PBEsol ΔSCF on r2SCAN+rVV10 geometries gives a C atom (in a molecule with no bond to the surface; bonded to 3 H and N; one of 4 alike) of intact adsorbed Mo(NtBu)2(NMe2)2 on α-cristobalite SiO2(101) with 4.9 Q³ silanols/nm² (θ = 0.61 nm⁻²) (remark: not checked against measurements) a core-level C 1s binding-energy shift (relative to C bonded to 3 H and N in gaseous Mo(NtBu)2(NMe2)2) of 0.44 eV.
RPBE ΔSCF on r2SCAN+rVV10 geometries gives a C atom (in C2H5S; bonded to 3 H and C) of reacted EtSH (split into C2H5S (on Ni) and H (on Ni)) on clean Ni(111) (θ = 1.20 nm⁻²) (remark: not checked against measurements; other products may be lower; the hole is probably overscreened in this small cell) a core-level C 1s binding-energy shift (relative to C bonded to 3 H and C in gaseous EtSH, after adding the adsorbate-free surface's work function) of -1.10 eV.
r2SCAN ΔSCF on r2SCAN+rVV10 geometries gives a C atom (in C12H29N3Ta; bonded to 3 H and C; 4.4 Å above the adsorbate-free surface's top heavy atom; one of 5 alike) of reacted Ta(NtBu)(NEt2)3 (split into C12H29N3Ta (on Si) and C4H10N (on Si)) on Si(100)-p(2×2) (clean, buckled dimers) (θ = 0.42 nm⁻²) (remark: not checked against measurements; other products may be lower) a core-level C 1s binding-energy shift (relative to C bonded to 3 H and C in gaseous Ta(NtBu)(NEt2)3, a weighted mean over 9 such atoms) of 0.70 eV, an initial-state part of the C 1s shift (relative to C bonded to 3 H and C in gaseous Ta(NtBu)(NEt2)3, a weighted mean over 9 such atoms) of 1.78 eV and a final-state (screening) part of the C 1s shift (relative to C bonded to 3 H and C in gaseous Ta(NtBu)(NEt2)3, a weighted mean over 9 such atoms) of -1.08 eV.
r2SCAN ΔSCF on r2SCAN+rVV10 geometries predicts that a C atom (in C2H6ClSi; bonded to 3 H and Si; one of 2 alike) of reacted SiMe3Cl (split into C2H6ClSi (on C) and CH3 (on C)) on bare (100) face of diamond, reconstructed 2×1 with symmetric dimers (θ = 0.99 nm⁻²) (remark: not checked against measurements; other products may be lower) has a core-level C 1s binding-energy shift (relative to C bonded to 3 H and Si in gaseous SiMe3Cl) of -0.72 eV, an initial-state part of the C 1s shift (relative to C bonded to 3 H and Si in gaseous SiMe3Cl) of 0.83 eV and a final-state (screening) part of the C 1s shift (relative to C bonded to 3 H and Si in gaseous SiMe3Cl) of -1.55 eV.
PBEsol ΔSCF on r2SCAN+rVV10 geometries predicts that a C atom (in C3H10NSi; bonded to 3 H and Si; one of 3 alike) of the adsorbed product of the step SiMe3(NHSiMe3) → SiMe3* + NHSiMe3* on TiN(100) (clean surface) (θ = 0.86 nm⁻²) (remark: not checked against measurements; the program warned about the relaxation's electronic state; the product may have lower forms; the hole is probably overscreened in this small cell; a charge-transfer final state, so the main line may lie higher) has a core-level C 1s binding-energy shift (relative to C bonded to 3 H and Si in gaseous SiMe3(NHSiMe3), after adding the adsorbate-free surface's work function) of -1.31 eV.
r2SCAN ΔSCF on r2SCAN+rVV10 geometries predicts that a C atom (bonded to H, O and C, and to 2 W of the surface) of intact adsorbed butanal on clean W(110) (θ = 0.88 nm⁻²) (remark: not checked against measurements) has a core-level C 1s binding-energy shift (relative to C bonded to H, O and C in gaseous butanal, after adding the adsorbate-free surface's work function) of -3.00 eV, an initial-state part of the C 1s shift (relative to C bonded to H, O and C in gaseous butanal, after adding the adsorbate-free surface's work function) of 0.99 eV and a final-state (screening) part of the C 1s shift (relative to C bonded to H, O and C in gaseous butanal, after adding the adsorbate-free surface's work function) of -3.99 eV.
HSE06 ΔSCF on r2SCAN+rVV10 geometries predicts that a C atom (bonded to 3 H and N; C-N 1.50 Å; one of 3 alike) of intact adsorbed Hf(NEtMe)4 on clean (0001) surface of β-Si3N4 (θ = 0.67 nm⁻²) (remark: not checked against measurements; the surface is metastable, as it has a lower form; partly dissociated, with a bond stretched by over 18%) has a core-level C 1s binding-energy shift (relative to C bonded to 3 H and N in gaseous Hf(NEtMe)4, a mean over 4 such atoms) of 0.37 eV.
r2SCAN ΔSCF on r2SCAN+rVV10 geometries predicts that a C atom (in C6H16HfN2; bonded to 3 H and C; 0.6 Å below the adsorbate-free surface's top heavy atom) of the adsorbed product of the step O-H* + O-Hf(NEtMe)3* → (O)2Hf(NEtMe)2* + HNEtMe (earlier: Hf(NEtMe)4 binds at O-H and loses NEtMe as HNEtMe) on amorphous InGaZnO4 bearing 6.9 OH groups per square nanometer (θ = 0.86 nm⁻²) (remark: not checked against measurements; one small patch, and a learned potential made the glass; the surface is metastable, as it has a lower form; the product may have lower forms) has a core-level C 1s binding-energy shift (relative to C bonded to 3 H and C in gaseous Hf(NEtMe)4) of -0.53 eV, an initial-state part of the C 1s shift (relative to C bonded to 3 H and C in gaseous Hf(NEtMe)4) of 0.58 eV and a final-state (screening) part of the C 1s shift (relative to C bonded to 3 H and C in gaseous Hf(NEtMe)4) of -1.11 eV.